Computed values

We ran rev-vdW-DF2//r2SCAN+rVV10 on the etch step Cl2(g) → Cl (near the surface, with no covalent bond to it) + Cl (on a further Si), with none of the surface's bonds parted (the first reaction of Cl2 near the Si-Si back bond of (*Si)SiCl3; once the site has reacted with 2 Cl2) on 2×1-reconstructed Si$_{0.5}$Ge$_{0.5}$(100) surface, one Cl per dimer atom (1.22 nm² slab cell) (remark: r2SCAN+rVV10 missed its lab check on barriers; a higher saddle may lie on the way; a lower path may exist; another bond may react more easily; includes the strain of a crowded layer; one random arrangement of the alloy) and found that its activation barrier (from the adsorbed state) is 0.90 eV, its transition-state energy (relative to the separated reactants) is 0.71 eV, its reverse barrier is -0.01 eV and its overall barrier (largest rise from any state to a later one) is 0.91 eV. When gaseous ScCl3(C2H4)⁺ (doublet, rearranged, cation of: trichloro(ethylene)scandium) is calculated with ωB97X-D3(BJ), the Hirshfeld charge on the Sc atom is 0.69 e, the least positive Hirshfeld charge on one Cl atom is -0.15 e, the most positive Hirshfeld charge on one Cl atom is 0.16 e, the Hirshfeld spin population on the Sc atom is 0.14, the lowest Hirshfeld spin population on one Cl atom is 0.01 and the highest Hirshfeld spin population on one Cl atom is 0.06.